Calculated properties

formula, space group, system, theory, mean lateral strain ε_lat [%]
TlRbCs2Cl4, No. 139, uniaxial strain ∥ [001]: -2%, HSE06, 0.314
SnZn2GeN4, No. 82, uniaxial strain ∥ [001]: +0.5%, r2SCAN, -0.191
Ga2Ir2Gd, No. 139, uniaxial strain ∥ [001]: +2%, PBEsol, -0.739
AlInMgO4, No. 160, uniaxial strain ∥ [0001]: +1%, r2SCAN, -0.289